Simulation summary

DFT-r2SCAN run on Ta8Nb3 (space group C2/m, monoclinic), -2% biaxial strain in the (001) plane finished: volume = 17.8 A^3/atom
DFT (LDA) run on IrCoZn6 (space group Pmm2, orthorhombic) finished: calculated VBM–CBM gap = 0.00 eV
LAK run on Rh3Ni4 (space group C2/m, monoclinic) (remark: doubtful: it includes the strain energy of another functional's geometry) finished: ΔEf = 0.14 eV per atom
WC run on Cs2InBiBr6 (space group Fm-3m) finished: calculated VBM–CBM gap = 0.80 eV
r2SCAN-L run on TaMoCN (space group P3m1), P3m1 order with 6% unlike pairs (remark: doubtful: it includes the strain energy of another functional's geometry) finished: relative energy taking the P3m1 atomic ordering with 12% unlike-species pairs as zero = 11.48 meV/atom
rev-vdW-DF2 run on VPtTe4 (space group P2/m, monoclinic) finished: ΔEf = -0.28 eV per atom
DFT-HSE06 run on Na2AlH5 (space group P4/mmm), +2.4% biaxial strain in the (110) plane finished: electron effective mass m* = 0.44 m₀
DFT-r2SCAN run on Y5Nb2O12 (space group C2/m, monoclinic), -1% biaxial strain in the (001) plane finished: DOS near EF (about ±0.4 eV) = 0.077 states/eV per atom, energy difference ΔE with respect to the unstrained lattice = 2.792 meV/atom, mean biaxial stress (tension positive) = -3.123 GPa
DFT-HSE06 run on Ca4Cu8PbGeAs6 (space group I-42m, tetragonal) finished: ΔEf = -0.54 eV per atom
SG4 run on H8TiP2F6 (space group P-3m1, trigonal) (remark: doubtful) finished: reciprocal of the direction-averaged inverse hole effective mass = 8.496 m₀
TPSS run on HfO3 (space group Cmcm, orthorhombic) finished: optical absorption threshold at 10 per micron = 5.981 eV, 589 nm reflectivity = 12.28 %, refractive index n (λ = 589 nm) = 2.079, absorption index k at 589 nm = 0.000, refractive index n (λ = 193 nm) = 2.767, absorption index k at 193 nm = 0.303
DFT-PBEsol run on Pd6MnNiS8 (space group P2/m, monoclinic) finished: net magnetic moment μ = 0.22 Bohr magnetons per atom
DFT-PBEsol run on Ag2Bi2ZrO4Se2 (space group I4/mmm) (remark: doubtful) finished: absorption index k at 589 nm = 0.749
PET-OMat-S (machine-learned potential) run on Fe4Pt3Pd (space group C2/m, monoclinic) finished: lowest zone-centre optic mode frequency (negative when imaginary) = 95.16 1/cm
DFT-HSE06 run on ilmenite-type nickel titanium oxide, at 12 GPa finished: calculated VBM–CBM gap = 3.96 eV
DFT-r2SCAN run on Sc6ZnS2 (space group P-62m, hexagonal), P-62m order with 0% unlike pairs finished: volume = 19.1 A^3/atom
r2SCAN+D3(BJ) run on Hf2Zr2Se7Te (space group Pm, monoclinic) finished: ΔEf = -1.50 eV per atom
WC run on ordered Ga0.2Al0.8N (space group I4/m, tetragonal), -3% uniaxial strain along [100] finished: calculated VBM–CBM gap = 3.27 eV
HSE06+D3(BJ) run on C4Te6 (space group P2_1/c, monoclinic), at 4 GPa finished: volume = 21.5 A^3/atom
DFT-HSE06 run on FeCuP2O6 (space group R3, rhombohedral) (remark: doubtful: the cells may be in different spin or electronic states, so their differences needn't come from the stated change) finished: calculated VBM–CBM gap = 1.19 eV
MS1 run on In2GaBSb4 (space group I-42m, tetragonal) finished: volume = 28.7 A^3/atom
SevenNet-l3i5 (machine-learned potential) run on CaGaGe (space group P6_3/mmc, hexagonal) finished: ΔEf = -0.53 eV per atom
r2SCAN+rVV10 run on CSe (space group Pnma, orthorhombic) finished: electron effective mass m* = 1.02 m₀
SOGGA11 run on YPo (space group Fm-3m, cubic) (remark: without LO-TO splitting) finished: highest Γ-point phonon frequency = 149 1/cm